First-principles data

An In atom (bonded to 6 O at 2.04 to 2.27 Å) in amorphous In-Zn oxide (In:Zn = 5:1) (defect-free, quenched sample 4) was studied in LAK on r2SCAN geometries (remark: such values missed their lab check, which had only other elements; a learned potential made the glass; the sign means little, as η is near 1), where its C_Q (e²qQ/h) of ¹¹⁵In equals -190 MHz.

Within DFT-r2SCAN, an In atom (bonded to 5 O and 1 H; to 6 O without the defect; 1.86 Å from the defect) at an O vacancy holding one H (charge +1; as H on metal; the missing O was bonded to 2 In and 2 Ga; nearest metals In at 1.9 Å, Ga at 2.0 Å, In at 2.1 Å, Ga at 2.9 Å and Ga at 3.6 Å) in amorphous In-Ga oxide (In:Ga = 2:1) (remark: such values missed their lab check, which had only other elements; a learned potential made the glass; includes a lasting rearrangement of the glass) is found to have a C_Q (e²qQ/h) of ¹¹⁵In of 149 MHz and an EFG asymmetry parameter η of 0.70.

Within HSE06 on r2SCAN geometries, an In atom (bonded to 6 O; 2.90 Å from the defect) at an O vacancy holding two H (charge +2; as one H on metal and a hydroxyl; the missing O was bonded to 3 Ga; nearest metals Ga at 1.8 Å, Ga at 2.3 Å, Ga at 2.7 Å, Ga at 3.0 Å and Ga at 3.0 Å) in a-In-Ga-O (cation ratio In:Ga = 1:2) (remark: such values missed their lab check, which had only other elements; a learned potential made the glass) is found to have a C_Q (e²qQ/h) of ¹¹⁵In of -242 MHz.

An In atom (bonded to 5 O at 2.11 to 2.33 Å) in amorphous InGaZnO_x (In/Ga/Zn molar ratio 10/1/1) (pristine, quenched model 6) was studied in LAK on r2SCAN geometries (remark: such values missed their lab check, which had only other elements; a learned potential made the glass; the sign means little, as η is near 1), where its C_Q (e²qQ/h) of ¹¹⁵In equals 172 MHz.

An In atom (bonded to 6 O; 3.73 Å from the defect) at an O vacancy holding two H (charge 0; as two H on metals; the missing O was bonded to 3 In; nearest metals In at 2.2 Å, In at 2.3 Å, In at 2.4 Å, In at 3.2 Å and In at 3.2 Å) in am-In2O3 was studied in HSE06 on r2SCAN geometries (remark: such values missed their lab check, which had only other elements; a learned potential made the glass), where its C_Q (e²qQ/h) of ¹¹⁵In equals -110 MHz.

Within r2SCAN with semicore states, an In atom (bonded to 6 O at 2.13 to 2.35 Å) in amorphous In-Ga oxide (In:Ga = 3:1) (defect-free, quenched sample 6) (remark: such values missed their lab check, which had only other elements; a learned potential made the glass) is found to have a C_Q (e²qQ/h) of ¹¹⁵In of 80 MHz.

Within DFT-r2SCAN, an In atom (bonded to 6 O; 3.50 Å from the defect) at an O vacancy (charge 0; the missing O was bonded to 2 In and 2 Ga; nearest metals Ga at 1.7 Å, Ga at 1.8 Å, In at 2.0 Å, In at 2.4 Å and In at 3.5 Å) in amorphous InGaZnO_x (In/Ga/Zn molar ratio 3/2/1) (remark: such values missed their lab check, which had only other elements; a learned potential made the glass; includes a lasting rearrangement of the glass) is found to have a C_Q (e²qQ/h) of ¹¹⁵In of 161 MHz and an EFG asymmetry parameter η of 0.61.

An In atom (bonded to 6 O; 2.77 Å from the defect) at interstitial H (charge -1; as H on metal; nearest metals Ga at 1.5 Å, In at 2.0 Å, In at 2.8 Å, Ga at 3.1 Å and In at 3.5 Å) in a-In-Ga-O (cation ratio In:Ga = 1:1) was studied in HSE06 on r2SCAN geometries (remark: such values missed their lab check, which had only other elements; a learned potential made the glass; usually not the lowest form at this charge), where its C_Q (e²qQ/h) of ¹¹⁵In equals -102 MHz.

An In atom (bonded to 6 O; 3.96 Å from the defect) at an O vacancy with one H 4.0 Å away (charge -1; as H on metal; the missing O was bonded to 1 In, 1 Ga and 1 Zn; the metals nearest to the vacant site are Ga at 1.4 Å, In at 1.7 Å, Zn at 2.2 Å, Zn at 3.3 Å and In at 3.5 Å) in amorphous InGaZnO4 was studied in HSE06 on r2SCAN geometries (remark: such values missed their lab check, which had only other elements; a learned potential made the glass; metals trap two of the electrons, and in HSE06 such forms are almost never as stable as charge +1), where its C_Q (e²qQ/h) of ¹¹⁵In equals -155 MHz.

An In atom (bonded to 5 O; to 6 O without the defect; 2.04 Å from the defect) at an O vacancy (charge 0; the missing O was bonded to 1 In, 1 Ga and 2 Zn; nearest metals Zn at 1.6 Å, Zn at 1.6 Å, In at 2.0 Å, Ga at 2.3 Å and Zn at 3.3 Å) in amorphous InGaZnO_x (In/Ga/Zn molar ratio 2/1/3) was studied in LAK on r2SCAN geometries (remark: such values missed their lab check, which had only other elements; a learned potential made the glass), where its C_Q (e²qQ/h) of ¹¹⁵In equals 260 MHz.

An In atom (neighbours O at 2.15, 2.19, 2.20 and 2.20 Å; H at 1.74 Å; nearest metal Zn at 3.08 Å; 1.74 Å from the defect) at an O vacancy with one H 3.7 Å away (charge -1; as H on metal; the missing O was bonded to 1 In and 2 Zn; the metals nearest to the vacant site are Zn at 1.7 Å, In at 1.8 Å, Zn at 1.8 Å, Zn at 3.0 Å and In at 3.4 Å) in a-In-Zn-O (cation ratio In:Zn = 2:1) was studied in DFT-r2SCAN (remark: such values missed their lab check, which had only other elements; a learned potential made the glass; it may ionize in a larger cell; metals trap two of the electrons, and in HSE06 such forms are almost never as stable as charge +1), where its C_Q (e²qQ/h) of ¹¹⁵In equals -299 MHz and its EFG asymmetry parameter η equals 0.37.

Within LAK on r2SCAN geometries, an In atom (bonded to 5 O; 3.12 Å from the defect) at interstitial H (charge +1; as a hydroxyl; nearest metals Zn at 2.4 Å, Ga at 2.5 Å, In at 2.6 Å, In at 2.8 Å and In at 2.9 Å) in amorphous In-Ga-Zn oxide (In:Ga:Zn = 4:1:1) (remark: such values missed their lab check, which had only other elements; a learned potential made the glass) is found to have a C_Q (e²qQ/h) of ¹¹⁵In of 104 MHz.

An In atom (bonded to 6 O; to 5 O without the defect; 3.17 Å from the defect) at an O vacancy (charge +2; the missing O was bonded to 3 In; nearest metals In at 2.1 Å, In at 2.3 Å, In at 2.4 Å, In at 3.0 Å and In at 3.2 Å) in amorphous InGaZnO_x (In/Ga/Zn molar ratio 5/1/6) was studied in LAK on r2SCAN geometries (remark: such values missed their lab check, which had only other elements; a learned potential made the glass), where its C_Q (e²qQ/h) of ¹¹⁵In equals -196 MHz.

Within r2SCAN with semicore states, an In atom (bonded to 5 O at 2.11 to 2.19 Å) in a-In-Zn-O (cation ratio In:Zn = 1:2) (pristine, quenched model 7) (remark: such values missed their lab check, which had only other elements; a learned potential made the glass) is found to have a C_Q (e²qQ/h) of ¹¹⁵In of 190 MHz.

Within LAK on r2SCAN geometries, an In atom (bonded to 5 O at 2.08 to 2.34 Å) in a-In-Ga-O (cation ratio In:Ga = 1:5) (pristine, quenched model 6) (remark: such values missed their lab check, which had only other elements; a learned potential made the glass) is found to have a C_Q (e²qQ/h) of ¹¹⁵In of -190 MHz.